Simulation summary

PBEsol run on red bronze KMo3O9 [C2/m] finished: computed lowest direct bandgap = 0.76 eV
r²SCAN+rVV10 run on 3R-ZrCl2 [R3m] finished: cohesive energy per atom = 4.91 eV atom⁻¹